Calculations on the (100) surface of KSnBr3 (Cmcm) (8.6 Å film) with GGA-PBEsol yield a mean nearest-neighbor separation of 2.838 angstrom, a separation of the film's two opposite outermost atomic planes of 6.784 angstrom and a minimum atomic pair distance r_min of 2.687 angstrom. Calculations on a (010) slab of Pd2AsTe (P2_1/c) (film 9.7 angstroms in thickness) with r2SCAN meta-GGA yield a mean nearest-neighbor separation of 2.515 angstrom, a separation of the film's two opposite outermost atomic planes of 8.768 angstrom and a minimum atomic pair distance r_min of 2.419 angstrom. With r2SCAN meta-GGA, we obtain for a (100) slab of W2MoVO8 (Cmm2) (film 10.2 angstroms in thickness) (remark: doubtful) a mean nearest-neighbor separation of 1.901 angstrom, a separation of the film's two opposite outermost atomic planes of 9.455 angstrom and a minimum atomic pair distance r_min of 1.773 angstrom. Calculations on a (010) slab of CaYAgS3 (P2_1/m) (film 7.8 angstroms in thickness) with HSE06 hybrid DFT yield a mean nearest-neighbor separation of 2.615 angstrom, a separation of the film's two opposite outermost atomic planes of 6.898 angstrom and a minimum atomic pair distance r_min of 2.507 angstrom. With HSE06 hybrid DFT, we obtain for a (11-20) slab of Cd2ZnSe3 (P3m1) (film 8.4 angstroms in thickness) a mean nearest-neighbor separation of 2.515 angstrom, a separation of the film's two opposite outermost atomic planes of 6.961 angstrom and a minimum atomic pair distance r_min of 2.403 angstrom. With r2SCAN meta-GGA, we obtain for the (001) surface of ε-FeSi (P213) (8.8 Å film) a mean nearest-neighbor separation of 2.297 angstrom, a separation of the film's two opposite outermost atomic planes of 7.624 angstrom and a minimum atomic pair distance r_min of 2.261 angstrom. Calculations on a (010) slab of ScCoP (Pnma) (film 7.4 angstroms in thickness) with r2SCAN meta-GGA yield a mean nearest-neighbor separation of 2.321 angstrom, a separation of the film's two opposite outermost atomic planes of 5.850 angstrom and a minimum atomic pair distance r_min of 2.131 angstrom. Calculations on an isolated sheet of TaMo3ReS10 (Cm) (2L) with r2SCAN+D3(BJ) yield a mean nearest-neighbor separation of 2.399 angstrom, a thickness d from the bottommost to the topmost atom of 9.342 angstrom and a mean interlayer spacing ⟨d⟩ of 6.171 angstrom. With GGA-PBEsol, we obtain for a (110) slab of Ti3MnPd4 (P4/mmm) (film 6.5 angstroms in thickness) a mean nearest-neighbor separation of 2.549 angstrom, a separation of the film's two opposite outermost atomic planes of 4.474 angstrom and a minimum atomic pair distance r_min of 2.474 angstrom. Calculations on a (11-20) slab of BaRhPd2Ga4 (R-3m) (film 8.5 angstroms in thickness) with r2SCAN meta-GGA yield a mean nearest-neighbor separation of 2.635 angstrom, a separation of the film's two opposite outermost atomic planes of 7.059 angstrom and a minimum atomic pair distance r_min of 2.463 angstrom. With HSE06+D3, we obtain for a sheet of SnZrBr6 (C2/m) (2 layers) a mean nearest-neighbor separation of 2.664 angstrom, a thickness d from the bottommost to the topmost atom of 9.751 angstrom and a mean interlayer spacing ⟨d⟩ of 6.015 angstrom. With GGA-PBEsol, we obtain for the (100) surface of Th2NSbO (I-4m2) (12.0 Å film) a mean nearest-neighbor separation of 2.473 angstrom, a separation of the film's two opposite outermost atomic planes of 10.04 angstrom and a minimum atomic pair distance r_min of 2.164 angstrom.